Calculated properties

[G0W0@ωB97X-D3(BJ)//ωB97X-D3(BJ)] gaseous S(NMe2)2, name: bis(dimethylamido)sulfur: E_B of occupied level 13 (numbered from the HOMO, degenerate levels grouped) = 16.1 eV, E_B of occupied level 14 (numbered from the HOMO, degenerate levels grouped) = 16.6 eV, E_B of occupied level 15 (numbered from the HOMO, degenerate levels grouped) = 18.8 eV
[G0W0@ωB97X-D3(BJ)//ωB97X-D3(BJ)] gaseous W(CO)5(py), name: pentacarbonyl(pyridine)tungsten (remark: not checked against measurements): E_B of occupied level 13 (numbered from the HOMO, degenerate levels grouped) = 15.0 eV, E_B of occupied level 14 (numbered from the HOMO, degenerate levels grouped) = 15.2 eV, E_B of occupied level 15 (numbered from the HOMO, degenerate levels grouped) = 15.3 eV, E_B of occupied level 16 (numbered from the HOMO, degenerate levels grouped) = 15.8 eV, E_B of occupied level 17 (numbered from the HOMO, degenerate levels grouped) = 16.0 eV, E_B of occupied level 18 (numbered from the HOMO, degenerate levels grouped) = 17.1 eV
[G0W0@ωB97X-D3(BJ)//ωB97X-D3(BJ)] gaseous ZrCpF2, name: (cyclopentadienyl)difluorozirconium (remark: not checked against measurements): E_B of occupied level 13 (numbered from the HOMO, degenerate levels grouped) = 14.7 eV, E_B of occupied level 14 (numbered from the HOMO, degenerate levels grouped) = 18.1 eV, E_B of occupied level 15 (numbered from the HOMO, degenerate levels grouped) = 18.6 eV, E_B of occupied level 16 (numbered from the HOMO, degenerate levels grouped) = 23.1 eV, E_B of occupied level 17 (numbered from the HOMO, degenerate levels grouped) = 27.5 eV, E_B of occupied level 18 (numbered from the HOMO, degenerate levels grouped) = 33.5 eV
[G0W0@ωB97X-D3(BJ)//ωB97X-D3(BJ)] gaseous Cu(hfac)(vtms), name: (hexafluoroacetylacetonato)(vinyltrimethylsilane)copper (remark: not checked against measurements): E_B of occupied level 13 (numbered from the HOMO, degenerate levels grouped) = 13.9 eV, E_B of occupied level 14 (numbered from the HOMO, degenerate levels grouped) = 14.1 eV, E_B of occupied level 15 (numbered from the HOMO, degenerate levels grouped) = 14.4 eV, E_B of occupied level 16 (numbered from the HOMO, degenerate levels grouped) = 14.6 eV, E_B of occupied level 17 (numbered from the HOMO, degenerate levels grouped) = 15.0 eV, E_B of occupied level 18 (numbered from the HOMO, degenerate levels grouped) = 15.0 eV
[G0W0@ωB97X-D3(BJ)//ωB97X-D3(BJ)] gaseous Pt(OH)2, name: dihydroxoplatinum (remark: not checked against measurements; a ground state's spin is unsure): E_B of occupied level 13 (numbered from the HOMO, degenerate levels grouped) = 14.8 eV, E_B of occupied level 14 (numbered from the HOMO, degenerate levels grouped) = 16.5 eV, E_B of occupied level 15 (numbered from the HOMO, degenerate levels grouped) = 18.4 eV, E_B of occupied level 16 (numbered from the HOMO, degenerate levels grouped) = 30.4 eV, E_B of occupied level 17 (numbered from the HOMO, degenerate levels grouped) = 31.1 eV
[G0W0@ωB97X-D3(BJ)//ωB97X-D3(BJ)] gaseous PO2, name: phosphorus dioxide (remark: not checked against measurements): E_B of occupied level 13 (numbered from the HOMO, degenerate levels grouped) = 33.2 eV
[G0W0@ωB97X-D3(BJ)//ωB97X-D3(BJ)] gaseous Hf(NEtMe), name: (ethylmethylamido)hafnium (remark: not checked against measurements): E_B of occupied level 13 (numbered from the HOMO, degenerate levels grouped) = 19.3 eV, E_B of occupied level 14 (numbered from the HOMO, degenerate levels grouped) = 21.8 eV, E_B of occupied level 15 (numbered from the HOMO, degenerate levels grouped) = 24.0 eV, E_B of occupied level 16 (numbered from the HOMO, degenerate levels grouped) = 27.3 eV, E_B of occupied level 17 (numbered from the HOMO, degenerate levels grouped) = 39.6 eV
[G0W0@ωB97X-D3(BJ)//ωB97X-D3(BJ)] gaseous MoCp, name: (cyclopentadienyl)molybdenum (remark: not checked against measurements): E_B of occupied level 13 (numbered from the HOMO, degenerate levels grouped) = 22.2 eV, E_B of occupied level 14 (numbered from the HOMO, degenerate levels grouped) = 26.6 eV
[G0W0@ωB97X-D3(BJ)//ωB97X-D3(BJ)] gaseous Ni(CO)(PMe3), name: carbonyl(trimethylphosphine)nickel (remark: not checked against measurements): E_B of occupied level 13 (numbered from the HOMO, degenerate levels grouped) = 18.3 eV, E_B of occupied level 14 (numbered from the HOMO, degenerate levels grouped) = 22.9 eV, E_B of occupied level 15 (numbered from the HOMO, degenerate levels grouped) = 24.8 eV, E_B of occupied level 16 (numbered from the HOMO, degenerate levels grouped) = 33.6 eV
[G0W0@ωB97X-D3(BJ)//ωB97X-D3(BJ)] gaseous MoO(OMe), name: methoxooxomolybdenum (remark: not checked against measurements): E_B of occupied level 13 (numbered from the HOMO, degenerate levels grouped) = 27.4 eV, E_B of occupied level 14 (numbered from the HOMO, degenerate levels grouped) = 30.8 eV
[G0W0@ωB97X-D3(BJ)//ωB97X-D3(BJ)] gaseous IrCp(CO)(SMe2), name: carbonyl(cyclopentadienyl)(dimethyl sulfide)iridium (remark: not checked against measurements): E_B of occupied level 13 (numbered from the HOMO, degenerate levels grouped) = 14.1 eV, E_B of occupied level 14 (numbered from the HOMO, degenerate levels grouped) = 14.3 eV, E_B of occupied level 15 (numbered from the HOMO, degenerate levels grouped) = 14.5 eV, E_B of occupied level 16 (numbered from the HOMO, degenerate levels grouped) = 15.0 eV, E_B of occupied level 17 (numbered from the HOMO, degenerate levels grouped) = 15.1 eV, E_B of occupied level 18 (numbered from the HOMO, degenerate levels grouped) = 15.6 eV
[G0W0@ωB97X-D3(BJ)//ωB97X-D3(BJ)] gaseous TiCl3(hfac), name: trichloro(hexafluoroacetylacetonato)titanium (remark: not checked against measurements): E_B of occupied level 13 (numbered from the HOMO, degenerate levels grouped) = 16.0 eV, E_B of occupied level 14 (numbered from the HOMO, degenerate levels grouped) = 16.6 eV, E_B of occupied level 15 (numbered from the HOMO, degenerate levels grouped) = 16.6 eV, E_B of occupied level 16 (numbered from the HOMO, degenerate levels grouped) = 17.0 eV, E_B of occupied level 17 (numbered from the HOMO, degenerate levels grouped) = 17.4 eV, E_B of occupied level 18 (numbered from the HOMO, degenerate levels grouped) = 17.6 eV
[G0W0@ωB97X-D3(BJ)//ωB97X-D3(BJ)] gaseous B(OiPr)3, name: triisopropoxyborane: E_B of occupied level 13 (numbered from the HOMO, degenerate levels grouped) = 15.6 eV, E_B of occupied level 14 (numbered from the HOMO, degenerate levels grouped) = 17.1 eV, E_B of occupied level 15 (numbered from the HOMO, degenerate levels grouped) = 17.8 eV, E_B of occupied level 16 (numbered from the HOMO, degenerate levels grouped) = 19.6 eV, E_B of occupied level 17 (numbered from the HOMO, degenerate levels grouped) = 19.9 eV
[G0W0@ωB97X-D3(BJ)//ωB97X-D3(BJ)] gaseous GeCl2(OtBu), name: (tert-butoxo)dichlorogermanium (remark: not checked against measurements): E_B of occupied level 13 (numbered from the HOMO, degenerate levels grouped) = 13.5 eV, E_B of occupied level 14 (numbered from the HOMO, degenerate levels grouped) = 13.6 eV, E_B of occupied level 15 (numbered from the HOMO, degenerate levels grouped) = 13.8 eV, E_B of occupied level 16 (numbered from the HOMO, degenerate levels grouped) = 14.0 eV, E_B of occupied level 17 (numbered from the HOMO, degenerate levels grouped) = 14.5 eV, E_B of occupied level 18 (numbered from the HOMO, degenerate levels grouped) = 15.7 eV